LiRuIn2 (Fm-3m) was studied in PBEsol + Boltzmann transport (remark: the same calculation in r2SCAN missed its lab check), where its phonon-limited electrical resistivity at 295 K equals 10.1 micro-ohm cm, its phonon-limited electrical resistivity at 373 K equals 13.0 micro-ohm cm and its phonon-limited electrical resistivity at 673 K equals 24.0 micro-ohm cm.
An In atom (bonded to 6 O; to 5 O without the defect; 2.95 Å from the defect) at an O vacancy (charge +2; the missing O was bonded to 3 In and 1 Zn; nearest metals In at 2.4 Å, In at 2.5 Å, Zn at 2.7 Å, In at 2.9 Å and Zn at 3.1 Å) in amorphous In-Ga-Zn-O (In:Ga:Zn = 5:1:6) was studied in DFT-r2SCAN (remark: such values missed their lab check, which had only other elements; a learned potential made the glass; the sign means little, as η is near 1), where its QCC C_Q for In-115 equals 293 MHz and its quadrupole asymmetry parameter η equals 0.97.
the gas-phase dissociative ionization e⁻ + GaMe2F → GaMe2⁺ + F + 2 e⁻ was studied in CCSD(T)//ωB97X-D3(BJ) (remark: not checked against measurements), where its thermodynamic energy threshold E_thr at 0 K equals 11.85 eV.
loss of O⁻ from gaseous RuO2H2⁻ to give Ru(O)H2 was studied in ωB97M-V//ωB97X-D3(BJ) (remark: not checked against measurements; unsure, as CCSD(T) disagrees), where its 0 K dissociation energy equals 5.78 eV.
An N atom (bonded to 5 Ti at 2.10 to 2.20 Å and 1 Hf at 2.66 Å; in the electrode's outer plane) in a stack of metal-insulator-metal stack (amorphous HfO2, TiN(001) electrodes, O excess of 5.2 atoms/nm²) was studied in LAK ΔSCF on r²SCAN geometries (remark: atoms' shifts narrowly missed their lab check; one small model of the interface; the stack has a lower, rebuilt form), where its N 1s binding energy relative to the Fermi level, calibrated to one measured line equals 396.50 eV and its N 1s BE shift vs. the electrode-interior average equals -0.74 eV.
Within r²SCAN+rVV10, Mg/Si co-doped rocksalt AlN with 4.17% Mg and 4.17% Si on the cation sites (fully relaxed Al44Mg2Si2N48 supercell, one special quasi-random structure) (remark: the same calculation in HSE06 missed its lab check) is found to have a computed energy band gap (counting any defect levels) of 4.71 eV.
Within rev-vdW-DF2, the reaction CHCCHCHCHCHO* → CHCCHCCHCHO* + H* on Ru(0001) (remark: this method missed its lab check) is found to have a barrier height from the adsorbed reactant to the transition state of 0.37 eV.
polar orthorhombic (Pca21) ZrO2 with Mg on 9.38% of the cation sites and compensating vacancies on 4.69% of the O sites (stress-free, one quasi-random Zr29Mg3O61 cell, lowest unconstrained path found for polarization reversal in 32 formula units) was studied in HSE06 on r²SCAN+rVV10 geometries (remark: a more distorted form of the stress-free polar phase is lower), where its computed energy band gap (at the transition state) equals 5.08 eV.
Within harmonic transition-state theory on optB88-vdW//rev-vdW-DF2, the reaction Al(CH3)3* → Al(CH3)2* + CH3* on Al/Ni-terminated NiAl(110) precovered with 8.5 CO per nm² (slab cell with a surface area of 0.94 nm²) (remark: the same calculation in rev-vdW-DF2 missed its lab check on clean surfaces' barriers; the barrier may be far too high, as the top wasn't joined to the reactant; any barrier to entering the layer is left out; no saddle, as the path falls straight to the products) is found to have a log₁₀ of the reaction probability per gas-surface collision at 300 °C, without blocking by the layer of -4.5.
Within r²SCAN+rVV10, the reaction C3H9OSi* + H2 → C3H10OSi + H* at a full inhibitor layer of (dimethylamino)trimethylsilane (bound by SiMe3(NMe2) + H* → SiC3H9* + C2H7N; 2.5 per nm²) on amorphous HfO2 with 6.7 OH per nm² (1.19 nm² cell) (remark: this method missed its lab check on layers' densities and losses; one patch of a glass that a learned potential made) is found to have an E_a from the adsorbed state of 1.65 eV, an E_TS − E(separated reactants) of 1.52 eV, a reaction energy to the adsorbed products, relative to the separated reactants of 1.51 eV, a ΔE_rxn (separated reactants → separated products) of 2.01 eV and a desorption energy E_des of the gas-phase product of 0.50 eV.
Within DFT-r2SCAN, substitutional O on the As site in CuAu-I ordered InGaAs2 (ordered alloy, ground-state structure in each charge state) (remark: not checked against measurements) is found to have a relaxation volume in charge state +1 with the Fermi level at the valence band maximum of -11.6 Å3, a relaxation volume ΔV_rel of the +1 charge state, Fermi energy at the conduction band edge of 3.8 Å3, a strain derivative of the defect formation energy, dE_f/dε, for biaxial tension in the (001) plane, q = +1, E_F at the VBM of -10 meV/%, a min ∂E_form/∂ε for uniaxial stress along tetragonal [100], tension positive, minimum taken over orientations, charge state q = +1, ε_F = VBM of -49 meV/% and a maximum strain derivative of the defect formation energy over orientations, uniaxial tension along [100] of the tetragonal cell, charge state +1, Fermi level at the VBM of 39 meV/%.
An O atom (bonded to 4 In; to 3 In without the defect; 3.45 Å from the defect) at interstitial H (charge -1; as a hydroxyl; nearest metals In at 2.6 Å, In at 2.7 Å, In at 2.7 Å, In at 3.2 Å and In at 3.2 Å) in amorphous In2O3 was studied in DFT-r2SCAN (remark: not checked against measurements; a learned potential made the glass; it may ionize in a larger cell; metals trap two of the electrons, and in HSE06 such forms are almost never as stable as charge +1; includes a lasting rearrangement of the glass; without the cell's charged background, about 0.2 eV higher per unit of positive charge; with the core hole its sign may differ), where its initial-state O 1s core-level binding energy shift relative to the O average in the defect-free film equals -0.20 eV and its change in the atom's initial-state O 1s binding energy on introducing the defect equals 0.40 eV.